At the HSE06 level, CrCuHfS4 (space group No. 74) shows a calculated band gap of 1.11 eV.